Computed values

The Hf_Al–V_Al center in wurtzite AlN in P63mc, No. 186 (charge -1, spin 1/2, about C1 symmetry, nucleus: N with 4 Al at 1.89 to 1.90 Å, 2.89 Å from the atom with the most spin) was studied in r2SCAN on HSE06 geometries, where its C_Q(¹⁴N) equals -0.06 MHz and its atomic spin population (Voronoi partitioning) equals 0.037 electrons.